Formula, Method, Distance to the nearest Ir atom (at its lowest site) [Å], Height above the clean surface's outermost atom (at its lowest site) [Å], Bader charge (at its lowest site) [e], Magnitude of its Hirshfeld spin moment (at its lowest site) [μB], Energy in the hcp hollow less that in the fcc hollow [eV]
"Ag/Ir(111) (single adatom, 1.5% biaxial tensile strain)", r²SCAN+rVV10, 2.72, 2.18, 0.24, 0.00, 0.040